wurtzite gallium nitride, V_Ga-S_N, charge +1, spin 3/2, about C3v symmetry, nucleus: Ga with 4 N at 1.94 to 1.95 Å, 3.49 Å from the atom with the most spin, mean of 3 alike / hybrid DFT (HSE06) (remark: the ground state is unsure) / e²qQ/h for ⁶⁹Ga 2.29 MHz / asymmetry of the EFG tensor 0.10 / integrated spin magnetization in the atom's Voronoi volume -0.001 electrons / local p-channel spin population (PAW-sphere projection) -0.001 electrons
monoclinic gallium oxide, Zn_Ga-Mg_Ga, charge 0, spin 1, on the Ga site with 4 O at a mean 1.84 Å and the Ga site with 6 O at a mean 2.00 Å, about C1 symmetry, nucleus: Ga with 4 O at 1.81 to 1.90 Å, 4.81 Å from the atom with the most spin / PBEsol on HSE06 geometries (remark: the ground state is unsure) / e²qQ/h for ⁶⁹Ga 23.8 MHz / integrated spin magnetization in the atom's Voronoi volume -0.004 electrons